TASK predicts that Al2B4PSb5 (#156) has a density of states within about 0.4 eV of the Fermi level of 0.089 states/eV per atom.